Computed values

## TeO2 (P43212), (001) surface, 11.2 Å film
DFT (PBE) results
remark: doubtful: it includes the strain energy of another functional's geometry
specific surface energy: 0.5 J/m^2